formula & case & theory & remark & result \\
\hline
vacant N site near the boundary between Al2SiO5 and GaN(0001) & 6.2 Å into the GaN from interface 2, the N face, (000-1), of GaN against Al2SiO5, total charge +2, reaction: H in the N vacancy → the vacancy + H on a nearby anion & r2SCAN + transition-state theory with a kT/h prefactor & one path at one site in one model; the products have a lower arrangement; not checked against measurements & log10 kr (s⁻¹, ZPE-corrected, T = 125 °C) 4.7; log10 kr (s⁻¹, ZPE-corrected, T = 400 °C) 8.3 \\
gaseous AlCl2(iPr-amd) & name: dichloro(N,N'-diisopropylacetamidinato)aluminium & ωB97M-V without VV10//ωB97X-D3(BJ) & - & dipole moment 6.40 D \\